Within DFT-HSE06, cuprite (Cu2O) (at 2 GPa) is found to have a theoretical energy gap of 2.01 eV. Measurements on Cu2O (cuprite, Pn-3m) at ambient pressure find a band gap of 2.2 eV.